Calculated properties

r2SCAN meta-GGA predicts that Ca6Pd5Sn [Immm] has a Re(ε) at 633 nm of -11 and an Im(ε) at 633 nm of 8.6.
r2SCAN meta-GGA gives La2Ni15Au2 [R-3m, #166] a μ0M of 0.32 T and a spin polarisation at the Fermi level of -69 %.
r2SCAN meta-GGA predicts that LaY5S6 [C2/m, #12] has an unscreened Drude plasma frequency ħω_p of 5.94 eV, a smallest principal Drude plasma energy ħω_p of 5.83 eV, a lowest plasmon excitation energy of 3.01 eV, a width Δ(ħω) of the transparency band above the plasmon of 0.00 eV, a LSPR quality factor −ε′/ε″ (λ = 633 nm) of 3.2 and a fraction of incident sunlight absorbed by an opaque specimen of 24 %.
r2SCAN meta-GGA predicts that Sr5AuIn4 [P4/mmm, #123] has a ħω_p of 4.89 eV, a vF,rms of 7.21 ×10⁵ m/s, a ρ0 × λ of 16.0 ×10⁻¹⁶ Ω m², a minimum plasma frequency of 4.37 eV, a maximum plasma frequency of 5.12 eV and a ρλ product along the best axis of 14.4 ×10⁻¹⁶ Ω m².
r2SCAN meta-GGA gives SrPbGeO5 [C2/c, #15] an energy above the ground-state hull of 0.0 meV per atom, an atomization energy per atom of 4.79 eV/atom, a mass density of 6.46 g cm⁻³ and a heat of formation with spin-orbit effects included of -1.920 eV/atom.
r2SCAN+rVV10 gives Cs2LiRhCl6 [P-3m1, #164] an enthalpy of formation of -1.82 eV/atom.
r2SCAN meta-GGA gives ScTa2Al4 [I4/mmm, #139] a minimum Al–Al interatomic distance of 2.66 Å, a minimum Ta–Ta interatomic distance of 2.71 Å and a Sc–Al nearest-neighbor distance of 2.89 Å.
r2SCAN meta-GGA predicts that La2CoIn [P4/mmm, #123] has a 5s orbital population per In atom (occupied states) of 1.2, a mean energy of the filled indium 5s states measured from the Fermi level of -5.29 eV, a 5p orbital population per In atom (occupied states) of 2.0 and a mean energy of the filled indium 5p states measured from the Fermi level of -1.47 eV.